Simulation summary

- CCC(CH2)CO/Ru(10-15): RPBE//rev-vdW-DF2 (remark: the same calculation in rev-vdW-DF2 missed its lab check) E_form (ref. CH4(g), H2O(g), H2(g)) 7.08 eV
- amorphous Al2O3 capped with amorphous HfO2, Hf atom (bonded to 7 O at 1.99 to 2.62 Å; 0.3 Å into the amorphous HfO2 from the interface) in a stack: HSE (remark: one small model of the interface) q_IAO(Hf) in the ground state 1.60 e
- m-hafnium oxide, point defect Li_Hf, minimum-energy configuration at every charge state: HSE (remark: not checked against measurements) relaxation volume for q = -3, E_F at the VBM 5.6 Å^3, charge-state -3 relaxation volume, Fermi level pinned to the conduction band edge 5.4 Å^3, ∂E^f/∂ε_biax, (001) plane, tensile ε > 0, q = -3, E_F = VBM -169 meV/%, first derivative of the defect formation energy with respect to tensile strain, [100] uniaxial stress, q = -3, Fermi level pinned at the top of the valence band -144 meV/%
- F-terminated Si(111) with one F per top-layer Si atom, etch step (*Si)3Si• + CH2F2(g) → (*Si)3SiF + CH2F(g) (the dangling bond taking F from CH2F2), 1.15 nm^2 surface supercell: r2SCAN+rVV10 ZPVE correction to the adsorption energy before reaction 0.02 eV, ΔZPE of reaction (separated reactants → separated products) -0.14 eV